First-principles data

Within DFT-HSE06, TbBO3 (space group R-3c, no. 167) (remark: 4f levels left out) is found to have a calculated band gap of 6.84 eV.
K2CuVSe2S2 (space group P-1, no. 2) was studied in DFT-HSE06, where its calculated band gap equals 2.09 eV.
Within DFT-r2SCAN, La5Ru4As4O6 (space group I4/mmm) is found to have a calculated band gap of 0.00 eV.
Within DFT-r2SCAN, Cr2Mn6Cu3Al8Si10 (space group I4/mmm, no. 139) is found to have a calculated band gap of 0.00 eV.
Within PBE0, Ca2Hf3O8 (space group C2/m, no. 12) is found to have a calculated band gap of 6.60 eV.
Within DFT-HSE06, GaAl4P5 (space group R3m) is found to have a calculated band gap of 2.20 eV.
Within DFT-HSE06, B6TeO12 (space group R-3) is found to have a calculated band gap of 5.51 eV.
Within DFT-HSE06, TlCu2VTe4 (space group Cc) is found to have a calculated band gap of 0.93 eV.
LiAgCdSnSe4 (space group Pc) was studied in DFT-HSE06, where its calculated band gap equals 1.74 eV.
TlAuS (space group Cmcm) was studied in G0W0 with spin-orbit coupling, where its calculated band gap equals 1.11 eV.
Within an optimally tuned hybrid with spin-orbit coupling, Ba2PbTiO6 (space group Fm-3m, no. 225) is found to have a calculated band gap of 3.17 eV.
K2SnSi3As6 (space group C2/c, no. 15) was studied in DFT-r2SCAN, where its calculated band gap equals 1.17 eV.